TiMoN2 in P63/mmc, (11-20) surface, 7.2 Å film by DFT (r2SCAN) → electron work function 3.6 eV
cubic TlCl in #225, (0 0 1) face, 9.8-Å-thick slab by PET-OMAD-S (machine-learned potential) → surface energy γ 0.1 J/m2